Calculated properties

A (100) slab of lutetium cobalt oxide perovskite (10.8 Å film) was studied in hybrid DFT (HSE06), where its theoretical band-gap energy equals 2.77 eV.

A (110) slab of Fe₈Ga (space group I4/mmm) (17.9 Å film) was studied in DFT (r2SCAN), where its net magnetization equals 2.35 Bohr magnetons per atom.

Within hybrid DFT (HSE06), a (112̄0) slab of Ba₂Ga₃Si (space group P6̄m2) (8.6 Å film) (remark: doubtful: it includes the strain energy of another functional's geometry) is found to have a surface energy γ of 0.77 J/m2.

Within DFT (r2SCAN), the (11-20) surface of TaNiCu (space group P-6m2) (6.2 Å film) is found to have an electron work function of 4.81 eV.